First-principles data

[r²SCAN] Cd6ZnTe7 in R3m, neutral missing Cd atom (VCd) (site 5 of 6), 42-atom cell, from the pure elements: formation energy E_f = 2.87 eV
[LDA] 1T-TaS2 in P-3m1, Zn substituting for Ta, 25% Zn: near-Fermi-level density of states (DOS, window half-width ≈ 0.4 eV) = 0.280 states/eV per atom